Simulation summary

rock salt-type AlN:Mg,Mo (6.25% Mg, 2.08% Mo, relative to all cations), fully relaxed Al<sub>44</sub>Mg<sub>3</sub>MoN<sub>48</sub> supercell, one special quasi-random structure; PBEsol (remark: the same calculation in r2SCAN+rVV10 missed its lab check); relative energy (wurtzite phase = 0) 159.6 meV per formula unit
β-Si<sub>3</sub>N<sub>4</sub>(0001) with NH<sub>2</sub> and NH coverages of 6.0 and 6.0 nm⁻², band of the Si-N stretch of NH2 bonded to Si (2 modes per cell) at the reacting site after the step N-H* + HfCp(NMe2)3 → N-Hf(C5H5)(NMe2)2* + HNMe2, slab model with a cell area of 1.5 nm²; rev-vdW-DF2 (remark: the product may have lower forms); average interatomic distance in the bonds that stretch 1.734 angstrom
AlN with dual cation substitution by Zn (16.7%) and Hf (16.7%) in the layered-hexagonal (h-BN-type) phase, layers held planar, Al<sub>32</sub>Zn<sub>8</sub>Hf<sub>8</sub>N<sub>48</sub> SQS supercell, one configuration, coherent with wurtzite (0001) at 0% biaxial strain; r2SCAN+rVV10; cell volume normalised by the number of cation sites 20.62 Å³; ratio of lattice constants c/a 1.435; in-plane film stress, averaged over the two in-plane directions (tensile > 0) -24.9 GPa
hydroxylated c-In<sub>2</sub>O<sub>3</sub>(111) (bixbyite) with 3.4 bridging OH per nm², etch step *In + *OH + HCl(g) + H2O(g) → *In-Cl + H2O(g) + H2O(g) (HCl turning OH into H2O, with H2O as the proton's relay), lateral cell size: 1.78 nm²; r2SCAN+rVV10 (remark: not checked against measurements; includes a rearrangement after desorption); product desorption energy (total for both gas molecules) 1.61 eV
fluorine-terminated m-HfO<sub>2</sub>(-111) with a F surface density of 18.3 nm⁻², reaction Hf(SCH3)3* + F* + CH3SH(g) → Hf(SCH3)4* + HF(g) at a top Hf atom (originally bonded to 6 F; already out on the surface, 6.3 Å from its lattice site), after surface restructuring, in a cell of 1.31 nm²; r2SCAN+rVV10 (remark: not checked against measurements; includes a rearrangement of the surface; the surface has many rebuilt forms, and lower ones may exist; the surface is metastable, as it has a lower form); ΔE<sub>uptake</sub> of the ligand 0.79 eV
α-quartz SiO2(0001) with 9.7 geminal silanols per nm², after 9.7 exchanges per nm² of OH for Cl, one impact of a neutral 25 eV Ar atom, incident along the normal, aimed at a point 0.1 Å from the highest Si atom, on a line that passes 1.31 Å from Cl 1.5 Å above the top and 0.10 Å from Si at the top, slab at 0 K, depths below the host's highest atom, negative above it; r2SCAN molecular dynamics (remark: one trajectory, not a mean); instantaneous separation r between the projectile and its nearest neighbour at 1.2 fs 3.66 angstrom; instantaneous separation r between the projectile and its nearest neighbour at 7.1 fs 3.06 angstrom; instantaneous separation r between the projectile and its nearest neighbour at 13 fs 2.50 angstrom; instantaneous separation r between the projectile and its nearest neighbour at 19 fs 2.05 angstrom; instantaneous separation r between the projectile and its nearest neighbour at 24.1 fs 1.90 angstrom; instantaneous separation r between the projectile and its nearest neighbour at 26.9 fs 1.96 angstrom
Al2O3 on Al0.25Ga0.75N(0001), N atom (bonded to 2 Al at 1.92 to 1.99 Å and 2 Ga at 1.94 to 1.96 Å; 3.2 Å from the defect's centre; 0.8 Å into the Al0.25Ga0.75N from the interface at the N face (000-1) of Al0.25Ga0.75N) at an N dangling bond (backed by three Ga) with O in place of the N (charge 0; 1.2 Å into the Al0.25Ga0.75N from the interface at the N face (000-1) of Al0.25Ga0.75N) in a stack; HSE06 ΔSCF (remark: atoms' shifts narrowly missed their lab check; one small model of the interface; the glass has partly ordered); N 1s binding energy shift with respect to the same atom without the defect 0.09 eV
gas-phase conversion of WF<sub>6</sub> to W(CH<sub>3</sub>CH<sub>2</sub>O)F<sub>5</sub> via protonolysis by CH<sub>3</sub>CH<sub>2</sub>OH with release of HF; transition-state theory with Eckart tunneling on ωB97M-V//ωB97X-D3(BJ) (remark: this method missed its lab check on rates); base-10 logarithm of the high-pressure-limit probability of reaction per collision at 100 °C -12.5; base-10 logarithm of the high-pressure-limit probability of reaction per collision at 200 °C -11.0; base-10 logarithm of the high-pressure-limit probability of reaction per collision at 300 °C -10.0; base-10 logarithm of the high-pressure-limit probability of reaction per collision at 400 °C -9.3
Nb_i in amorphous Ta<sub>75</sub>Si<sub>25</sub>, initially placed in the largest voids and relaxed, averaged over sites; r2SCAN (remark: a learned potential made the glass); atoms-in-molecules (AIM) charge on Nb in its relaxed site 0.36 e; QTAIM atomic volume of Nb at the equilibrium position 15.7 Å³; m_Nb at the local minimum 0 μB; equilibrium distance between Nb and the closest atom 2.55 angstrom
Ge(111), with one H on each top Ge atom, etch step (*Ge)3GeBr + Br(g) → (*Ge)2GeBr2 + *Ge• (Br• breaking the Ge-Ge back bond), 1.25 nm² cell; rev-vdW-DF2//r2SCAN+rVV10 (remark: r2SCAN+rVV10 missed its lab check on barriers; a barrierless path may exist; its electronic state is in doubt; semilocal DFT tends to lower or remove radicals' barriers; the products lie above the transition state; the saddle covers only part of the step; the saddle may be that of another motion; without the halogen atom's spin-orbit coupling); energy of the TS referenced to the separated reactants -1.09 eV
H diffusion in the Mo bulk; rev-vdW-DF2 (remark: the same calculation in r2SCAN missed its lab check); Q (formation + migration) 0.16 eV
4H-SiC, Be<sub>Si</sub>-N<sub>C</sub> pair, 4H polytype, charge 0, spin 1/2, on the hexagonal site of C and the hexagonal site of Si, about Cs symmetry, nucleus: C with 4 Si at 1.88 to 1.89 Å, 2.98 Å from the atom with the most spin; HSE06; smallest-magnitude principal component of the carbon-13 HFC tensor 4.15 MHz; principal ¹³C hyperfine coupling constant of intermediate magnitude 4.46 MHz; largest-magnitude principal component of the carbon-13 HFC tensor 16.9 MHz; core polarisation term of the ¹³C isotropic HFCC -4.47 MHz
zinc-blende GaSb, Be<sub>Ga</sub>-Te<sub>Sb</sub> pair, lowest-energy structure taken separately for each charge; r2SCAN (remark: not checked against measurements); relaxation volume in charge state 0 -11.5 Å³; formation energy sensitivity to equibiaxial tensile strain in the (001) plane for the defect with charge 0, ∂E<sub>form</sub>/∂ε 44 meV/%; slope of defect formation energy vs. axial tensile strain, uniaxial stress in the [110] direction, q = 0 21 meV/%
surface-hydroxylated m-HfO<sub>2</sub>(-111) (2.3 OH_t and 2.3 OH_br per nm²), adsorbed product of the step O-H* + Ir(acac)3 → O-Ir(acac)2* + Hacac, θ = 0.76 nm⁻²; r2SCAN on r2SCAN+rVV10 geometries (remark: the product may have lower forms); vacuum level with the adsorbate relative to that of the adsorbate-free surface -0.95 eV
pristine (10-10) surface of wurtzite ZnO, ordered monolayer of the thiol C6H5F9S (R-SH → RS* + H*, R = 1H,1H,2H,2H-perfluorohexyl, H* on a surface anion); optB88-vdW on rev-vdW-DF2 geometries (remark: not checked against measurements; a small difference, which magnifies errors); reaction energy per additional molecule as coverage goes from 1.99 to 2.39 nm⁻² (negative if favourable) -2.0 eV; reaction energy per additional molecule as coverage goes from 2.39 to 2.98 nm⁻² (negative if favourable) -2.5 eV
interstitial H near the interface of SiO2 on Ge(001), 7.2 Å into the Ge from interface 2, bonded to 2 Ge at charge +1, bonded to 1 Ge at charge -1; TASK (remark: one site in one model; the same calculation in HSE06 missed its lab check); E<sub>t</sub> − E<sub>v</sub> (+1/-1), Ge 0.35 eV
wurtzite AlN in P63mc, Y on Al's site next to interstitial H, charge 0, spin 1/2, about Cs symmetry, nucleus: Al with 4 N at 1.88 to 1.89 Å, 3.9 Å from the atom with the most spin, mean of 2 alike; PBEsol on HSE06 geometries (remark: this charge is never the stable one); e²qQ/h of ²⁷Al 1.59 MHz; integrated spin magnetization in the atom's Voronoi volume 0.015 electrons
diamond cubic Si in Fd-3m, interstitial Ca, charge 0, spin 1, about C3v symmetry, nucleus: Si with 4 Si at 2.35 to 2.36 Å, 5.99 Å from the atom with the most spin, mean of 3 alike; HSE06 (remark: probably depends on the cell's size; rough, as it's sensitive to the k-mesh; the isotropic part lacks core polarization); A<sub>iso</sub>(²⁹Si) -12.6 MHz; ²⁹Si dipolar hyperfine coupling T (A∥ = a<sub>iso</sub> + 2T) -0.11 MHz
Al in No. 225, randomly distributed substitutional Mo on Al sites, defect-to-lattice-site ratio 5.8:100; PBEsol; N(E<sub>F</sub>) 0.41 states/(eV atom)
pristine NiAl(110), ordered monolayer of the phosphonic acid C8H19O3P (R-PO(OH)2 → RPO3* + H2, R = octyl); rev-vdW-DF2 (remark: not checked against measurements; a small difference, which magnifies errors; at one density or more, the molecules pull a cation off the surface, and may etch it); reaction energy per additional molecule as coverage goes from 3.46 to 4.33 nm⁻² (negative if favourable) -0.1 eV
vapor-phase ligand metathesis of RhHCl<sub>2</sub> with SiH<sub>4</sub> giving RhH<sub>2</sub>Cl and SiH<sub>3</sub>Cl; transition-state theory with Eckart tunneling on r2SCAN-D4//ωB97X-D3(BJ) (remark: not checked against measurements; the pair may lose H2 instead; needs a change of spin, so may be far slower; a path in another spin may be far faster); log10(k<sub>∞</sub>/cm³ molecule⁻¹ s⁻¹) at 100 °C on the triplet surface -20.9; log10(k<sub>∞</sub>/cm³ molecule⁻¹ s⁻¹) at 200 °C on the triplet surface -19.3; log10(k<sub>∞</sub>/cm³ molecule⁻¹ s⁻¹) at 300 °C on the triplet surface -18.3; log10(k<sub>∞</sub>/cm³ molecule⁻¹ s⁻¹) at 400 °C on the triplet surface -17.5
elementary step HCHO* ⟶ HCO* + H* on a Ru(0001) surface precovered with 1,5-cyclooctadiene at 1.3 nm⁻², 1.59 nm² cell, cod: 1,5-cyclooctadiene; harmonic transition-state theory on rev-vdW-DF2 (remark: this method missed its lab check on clean surfaces' barriers); log10(k<sub>1</sub>/s⁻¹), forward step, T = 200 °C 12.0; log10(k<sub>1</sub>/s⁻¹), forward step, T = 300 °C 12.3; log10(k<sub>1</sub>/s⁻¹), forward step, T = 400 °C 12.4; base-10 logarithm of the per-site reverse rate constant in s⁻¹ at 300 °C and unit coverages 7.4
amorphous indium gallium zinc oxide with an atomic ratio of In:Ga:Zn = 1:1:4, Zn atom (neighbours O at 2.00, 2.02 and 2.03 Å; H at 1.64 Å; nearest metal Zn at 2.86 Å; 1.64 Å from the defect) at interstitial H (charge -1; as H on metal; nearest metals Zn at 1.6 Å, Zn at 1.8 Å, Zn at 2.7 Å, Zn at 3.0 Å and Ga at 3.1 Å); LAK ΔSCF on r2SCAN geometries (remark: not checked against measurements; a learned potential made the glass; usually not the lowest form at this charge; without the cell's charged background, about 0.2 eV higher per unit of positive charge); Zn 2p chemical shift in binding energy, referenced to the average of all Zn sites in the defect-free film -0.10 eV
α-Ga2O3 in R-3c, Co on Ga's site; DD-RSH-CAM (remark: this method missed its lab check on levels); zero-phonon line for hole capture in charge state -1 3.30 eV; structural relaxation energy after a defect of charge -1 captures a hole 1.15 eV; mean phonon energy E<sub>ph</sub> for capture of a hole by the -1 charge state 72 meV; lower limit of the Huang-Rhys parameter for hole capture at q = -1 16.0; classical energy barrier for hole capture by multiphonon emission at charge -1 1.00 eV; emission maximum assuming radiative hole capture by a center of charge -1 2.15 eV
SiIOC(CH3)(CHC(CH3)(O)) adsorbed on Ni/Si-terminated NiSi(010) (axes b < a < c); optB88-vdW//rev-vdW-DF2 (remark: the same calculation in rev-vdW-DF2 missed its lab check); formation energy w.r.t. CH<sub>4</sub>(g), H<sub>2</sub>O(g), SiH<sub>4</sub>(g), HI(g) and H<sub>2</sub>(g) 0.86 eV
reaction Ni(tmeda)Cl* → Ni(tmeda)* + Cl* on Ni(111), tmeda: tetramethylethylenediamine; r2SCAN+rVV10//rev-vdW-DF2 (remark: this method puts whole depositions too far uphill); reaction energy at infinite separation of the adsorbed species -0.07 eV
Si-terminated ZrSi<sub>2</sub>(021) with one Zr atom 1.1 Å below the surface replaced by Pt, axes c < a < b; r2SCAN+rVV10 on rescaled rev-vdW-DF2 geometries (remark: the same calculation in rev-vdW-DF2 missed its lab check on pure metals); substitutional formation energy E<sub>form</sub> (Pt supplied by solid platinum, Zr removed to solid zirconium) 1.49 eV; segregation energy relative to the equivalent site 4.6 Å below the surface (negative if this site is favored) -1.40 eV
S/InAs(110) (single adatom, bare surface); rev-vdW-DF2 (remark: the same calculation in r2SCAN+rVV10 missed its lab check on barriers); lowest hopping diffusion barrier 0.819 eV; E<sub>d</sub> (hopping, second easiest direction) 0.857 eV
gaseous CrCp2, name: bis(cyclopentadienyl)chromium; binary-encounter-Bethe (BEB) theory on G0W0 levels//ωB97X-D3(BJ) (remark: not checked against measurements); total electron-impact ionization cross section Q<sub>ion</sub>(8 eV) 0.440 Å²; total electron-impact ionization cross section Q<sub>ion</sub>(10 eV) 1.57 Å²; total electron-impact ionization cross section Q<sub>ion</sub>(12 eV) 3.25 Å²; total electron-impact ionization cross section Q<sub>ion</sub>(15 eV) 6.53 Å²; total electron-impact ionization cross section Q<sub>ion</sub>(20 eV) 12.5 Å²; total electron-impact ionization cross section Q<sub>ion</sub>(30 eV) 21.2 Å²
gallium zinc oxide (amorphous, 5 Ga per 1 Zn), O atom (neighbours Ga at 1.87 Å (which has 4 O), Ga at 1.92 Å (4 O), Ga at 1.92 Å (4 O); 2.08 Å from the defect) at an O vacancy (charge +2; the missing O was bonded to 4 Ga; nearest metals Ga at 2.0 Å, Ga at 2.1 Å, Ga at 2.3 Å, Ga at 2.4 Å and Ga at 3.6 Å); r2SCAN ΔSCF (remark: not checked against measurements; a learned potential made the glass; without the cell's charged background, about 0.2 eV higher per unit of positive charge); O 1s chemical shift in binding energy, referenced to the average of all O sites in the defect-free film 0.84 eV
GaF3(01-12) at its sixfold site, ligand transfer F* + TiCl4 → Cl* + TiFCl3, which hands Cl to a top Ga atom (originally bonded to 6 F), 2.01 nm² cell; RPBE//r2SCAN+rVV10 (remark: not checked against measurements); energy of the most strongly bound state found relative to the separated reactants 0.02 eV; E(separated products) − E(most strongly bound state found) -0.09 eV
hydroxylated hexagonal La2O3(0001), with 10.0 OH per nm², Ti atom (in Cl3Ti; bonded to 3 Cl, and to 3 O of the surface) of the adsorbed product of the step O-H* + TiCl4 → O-TiCl3* + HCl, coverage 0.83 per nm²; r2SCAN ΔSCF on r2SCAN+rVV10 geometries (remark: its lab check passed, but had no case like this; one of several forms of this termination; the surface is metastable, as it has a lower form; its calibration, in a metal, may not carry over; the product may have lower forms; a little less sure, as it converged slowly; less sure for a transition metal in a compound); E<sub>B</sub>(Ti 2p3/2) (adsorbate-free surface E<sub>vac</sub> = 0, calibrated to one experimental line) 461.15 eV